With PBEsol on r2SCAN geometries, we obtain for vacancy-assisted Na migration in trigonal divanadium nitride (P-31m, trigonal) (on V's site, paired with a vacancy of V) (remark: the same calculation in r2SCAN missed its lab check) an activation energy of diffusion at a fixed vacancy concentration of 2.42 eV.
With rev-vdW-DF2 with HSE06 band edges, we obtain for K_Ga in CuAu-I GaAlAs2 (an ordered alloy, with the pure elements as reservoirs) (remark: not converged with the cell's size; not checked against measurements) a formation energy with Fermi level in mid gap of 2.84 eV and a most stable charge with Fermi level in mid gap of -1 e.
With r2SCAN+rVV10, we obtain for a surface W atom (bonded to 10 W, and to 2 C of the adsorbate; level with the adsorbate-free surface's top heavy atom) beside intact adsorbed (2,4-dimethylpentadienyl)(ethylcyclopentadienyl)ruthenium on bare W(110) (coverage 0.88 per nm²) (remark: partly dissociated, with a bond stretched by over 18%) a shortest bond length W-W of 2.66 Å, a longest bond length W-W of 3.20 Å, a shortest bond length W-C (to the adsorbate) of 2.22 Å and a longest bond length W-C (to the adsorbate) of 2.25 Å.
With LAK on r2SCAN geometries, we obtain for an O atom (bonded to 3 In and 1 Zn; 2.94 Å from the defect) at an O vacancy holding one H (charge -1; as H on metal; the missing O was bonded to 1 In, 1 Ga and 2 Zn; nearest metals Zn at 1.6 Å, Ga at 1.7 Å, Zn at 2.0 Å, In at 2.6 Å and Zn at 3.2 Å) in amorphous In-Ga-Zn oxide (In:Ga:Zn = 4:2:3) (remark: such values missed their lab check; a learned potential made the glass; it may ionize in a larger cell; metals trap two of the electrons, and in HSE06 such forms are almost never as stable as charge +1) a quadrupole coupling C_Q of ¹⁷O of 2.19 MHz.
Calculations on a Sn atom (in C6H18N3Sn; bonded to 3 N, and to 2 Cu of the surface) of reacted Sn(NMe2)4 (split into C6H18N3Sn (on Cu) and C2H6N (on Cu)) on adsorbate-free Cu(100) (coverage 0.99 per nm²) with PBEsol ΔSCF on r2SCAN+rVV10 geometries (remark: not checked against measurements; other products may be lower) yield a core-level Sn 3d5/2 binding-energy shift (relative to Sn bonded to 4 N in gaseous Sn(NMe2)4, after adding the adsorbate-free surface's work function) of -1.32 eV.
Calculations on Rh(Me-amd)(CO)2 adsorbed on Rh(111) precovered with 6.4 CH3 per nm² (1.57 nm² cell, Me-amd: N,N'-dimethylacetamidinate) with RPBE//rev-vdW-DF2 (remark: the same calculation in rev-vdW-DF2 missed its lab check on clean surfaces) yield an adsorption energy (negative if bound) of 0.01 eV.
With RPBE on r2SCAN+rVV10 geometries, we obtain for the IrAl/Ga0.67Sc0.33N/IrAl stack in short circuit ((0001)-oriented wurtzite film, Al-terminated (001) electrodes) (8 cation planes thick, ordered alloy with zigzag chains of the rarer cation, CsCl-type IrAl strained to fit the film, abrupt single-domain model) (remark: not checked against measurements) an out-of-plane electric field in the film (negative if it opposes the polarization) of 6.4 MV/cm.
With r2SCAN-D4//ωB97X-D3(BJ), we obtain for the vapor-phase conversion of GeH4 and CF3 into GeH3 and CHF3 by an abstraction mechanism (remark: the same calculation in ωB97M-V missed its lab check on activation energies) an activation enthalpy at 298 K (from separated reactants, doublet path) of -0.5 kJ/mol.